First-principles data

* the reaction NiCp(NO)(g) + 1/2 Si2H6(g) → NiSi(s) + 4/5 CpH(g) + CO(g) + 1/10 H2(g) + NH3(g): optB88-vdW//rev-vdW-DF2 (remark: this method missed its lab check, putting depositions too far uphill) electronic energy of reaction -2.82 eV, thermodynamic driving force as ΔG of reaction at 200 °C, each gas at 1 bar -3.62 eV, thermodynamic driving force as ΔG of reaction at 300 °C, each gas at 1 bar -3.82 eV, thermodynamic driving force as ΔG of reaction at 400 °C, each gas at 1 bar -4.01 eV
* B4 zinc monoxide, Ag–Li defect pair (Ag(Zn)–Li(i)), charge 0, Cs symmetry, local vibrational mode: the 2nd highest of 6: DFT (r2SCAN) (remark: its lab check passed, but had no case like this; may lie within the host's longitudinal optical band) vibrational frequency in the harmonic approximation 618 1/cm, vibrational frequency in the harmonic approximation with lithium-6 rather than lithium-7 in the defect centre 628 1/cm
* 4H-SiC(11-20) (rest of the surface covered with H), reaction CH3* + H* → CH2* + H2(g) (elimination from an adsorbed fragment; the group's H leaves with the other site's H) at two bonded surface atoms (Si-CH3 and C-H), 1.07 nm² cell: r²SCAN+rVV10 (remark: not checked against measurements; the path's product lies well above the lowest) reverse barrier height measured from the adsorbed product state 0.40 eV
* diamond(111), with one H on each top C atom, after replacing 9.1 H per nm² by Cl, 0.88 nm² cell: r²SCAN+rVV10 (remark: this method missed its lab check on level shifts) E_VBM − E_vac for the upper half of the slab -6.04 eV, E_LUMO − E_vac for the upper half of the slab -1.86 eV
* gas-phase dissociative ionization e⁻ + La(NMe2)2(OH) → La(NMe2)2⁺ + OH + 2 e⁻: PBE0-D3(BJ)//ωB97X-D3(BJ) (remark: not checked against measurements) thermochemical onset at 0 K 9.61 eV
* CoSi2 in Fm-3m, Zn migration by the interstitial mechanism: optB86b-vdW on r²SCAN geometries (remark: not checked against measurements) 3D migration barrier 2.61 eV, dissolution energy of Zn at the rate-limiting saddle point (reference: bulk zinc) 4.24 eV
* (110) face of bare tantalum, ordered monolayer of the phosphonic acid C12H11O3P (R-PO(OH)2 → RPO3H* + ½ H2, R = biphenyl-4-yl), 3.72 molecules per nm², 2 per cell: optB88-vdW on rev-vdW-DF2 geometries (remark: this kind of calculation missed its lab check; such changes were mostly too negative; noisy by about 0.05 eV) Φ_coated − Φ_uncoated -2.31 eV
* wurtzite aluminium nitride, Ca–Zn defect pair (Ca(Al)–Zn(Al)), charge -1, spin 1/2, about Cs symmetry, nucleus: N with 2 Al at 1.85 to 1.86 Å, 1 Zn at 2.03 Å and 1 Ca at 2.19 Å, with the most spin: hybrid DFT (HSE06) local p-channel spin population (PAW-sphere projection) 0.489 electrons